formula & symmetry & case & theory & remark & result & measured \\
\hline
Pt$_3$NiAl$_4$ & P4/mmm, tetragonal & Ag$_{\mathrm{Pt}}$ center (14-fold site), 1-in-12 replacement & r2SCAN+rVV10 & - & density of states N(E) averaged over approximately E$_F$ ± 0.4 eV 0.337 states/eV per atom & - \\
β-Mn-type Mo$_3$Al$_2$C & - & - & DFT (LDA) & - & density of states N(E) averaged over approximately E$_F$ ± 0.4 eV 0.680 states/eV per atom & - \\
In$_3$PAs$_2$ (100) surface & Imm2, orthorhombic & t$_{film}$ = 4.3 Å & DFT (r2SCAN) & - & surface energy per unit area 0.5 J/m2 & - \\
Nb$_6$WRh (100) surface & I4/mmm, tetragonal & t$_{film}$ = 4.6 Å & hybrid DFT (HSE06) & - & calculated electronic band gap 0.0 eV & - \\
Pb$_5$CdS$_6$ (10$\bar{1}$0) surface & P$\bar{3}$m1, trigonal & t$_{film}$ = 7.1 Å & hybrid DFT (HSE06) & - & surface energy per unit area 0.3 J/m2 & - \\
IrPd$_5$ & Amm2, orthorhombic & - & PET-OMat-S (machine-learned potential) & - & VRH shear modulus G 51.20 GPa; polycrystalline Young's modulus (Hill) 140.5 GPa; frequency of the highest optical mode at Γ in the computed cell 209.6 1/cm; Poisson's ratio ν$_H$ in the Hill approximation 0.372; isotropic aggregate V$_P$ 4.364 km/s; S-wave velocity of the polycrystalline material 1.968 km/s & - \\
YbNi$_2$Si$_2$ & Fmmm, orthorhombic & - & r2SCAN+SOC & - & density of states N(E) averaged over approximately E$_F$ ± 0.4 eV 0.590 states/eV per atom & - \\
monoclinic Ga2S3 & Cc & Ge substituting for Ga (site 2 of 2), 1 in 12 & hybrid DFT (HSE06) & doubtful: a missing or small moment may come from starting with too little spin, or none & calculated max. energy gap near E$_F$ 1.448 eV; calculated energy gap between occupied and unoccupied states 0.000 eV & undoped Ga2S3 (Cc): band gap = 3.4 eV \\
SrNiCuSi & P$\bar{6}$m2, hexagonal & Au$_{\mathrm{Cu}}$ center, 1-in-8 replacement & hybrid DFT (HSE06) & doubtful: it includes the strain energy of another functional's geometry & energy of substitution -0.2 eV & - \\
wolframite-type MgMoO$_4$ & - & - & hybrid DFT (HSE06) & - & a 4.691 Å; lattice constant b 5.699 Å; lattice constant c 4.871 Å & - \\
Au$_7$GaSn$_2$Sb$_2$ & I4/mmm, tetragonal & neutral Ga$_{\mathrm{Sn}}$ center, calculated in a cell of 24 atoms & SOGGA & - & density of states N(E) averaged over approximately E$_F$ ± 0.4 eV 0.451 states/eV per atom & - \\
Ba4PdSeI2 & P2/m & neutral Pd interstitial, 32-atom cell, from the pure elements & MS1 & doubtful: it includes the strain energy of another functional's geometry & E$_f$ -0.3 eV & - \\
CaYIrZn & C2, monoclinic & - & DFT-PBEsol & - & density of states N(E) averaged over approximately E$_F$ ± 0.4 eV 0.627 states/eV per atom & - \\
Rh$_2$CoCu$_2$Al$_5$ & Amm2, orthorhombic & - & DFT (r2SCAN) & - & density of states N(E) averaged over approximately E$_F$ ± 0.2 eV 0.324 states/eV per atom; spin polarization P close to the Fermi level 1.35 %; largest atomic spin magnetic moment 1.034 μB & - \\
Ta4ZnGaC2 & P-6m2 & - & DFT (r2SCAN) & - & E$_f$ -0.5 eV per atom & - \\
HfCoSi & Pnma & Au substituting for Co, 1 in 8 & DFT (r2SCAN) & - & a 6.402 Å; lattice constant b 3.808 Å; lattice constant c 7.155 Å; average distance from the impurity site to the 4 nearest atoms 2.506 Å; lattice volume change on a per-atom basis 2.259 % & - \\
Bi$_2$S$_2$Te & R$\bar{3}$m, rhombohedral & atomically thin sheet, 3L & r2SCAN+D3(BJ) & - & ionization potential 6.3 eV & - \\
Zr$_5$N$_2$ & P$\bar{1}$, triclinic & neutral Vac$_{\mathrm{N}}$ center, in the nitrogen-rich limit, using a cell of 28 atoms & r2SCAN+D3(BJ)-ATM & - & E$_f$ 4.3 eV & - \\
Ga$_3$Al$_5$P$_2$As$_6$ & R3m, rhombohedral & Be$_{\mathrm{Al}}$ center (site 4 of 5), 1-in-15 replacement & PET-OMAD-S (machine-learned potential) & - & energy of substitution 0.9 eV & - \\
Co$_3$In$_2$O$_8$ (110) surface & C2/m, monoclinic & t$_{film}$ = 14.8 Å & DFT-PBEsol & - & density of states N(E) averaged over approximately E$_F$ ± 0.2 eV 0.536 states/eV per atom; spin polarization P close to the Fermi level -66.88 %; largest atomic spin magnetic moment 1.629 μB & - \\
FeSeO$_3$F & P2$_1$/c, monoclinic & neutral Vac$_{\mathrm{Se}}$ center, calculated in a cell of 48 atoms & DFT-PBEsol & not the ground state & net spin magnetization integrated over the cell 40 μB; largest atomic spin magnetic moment 3.908 μB & - \\
Ba$_2$YTaO$_6$ & I4/m, tetragonal & - & DFT (r2SCAN) & - & a 5.965 Å; lattice constant c 8.481 Å & - \\
TaCo2Cu & P4/mmm & neutral Co vacancy, 32-atom cell & hybrid DFT (HSE06) & - & density of states N(E) averaged over approximately E$_F$ ± 0.4 eV 0.287 states/eV per atom & - \\
Cs2PdTe2 & Immm & - & rMS-RPBEl & - & directionally averaged hole effective mass (harmonic mean) 0.790 mₑ & - \\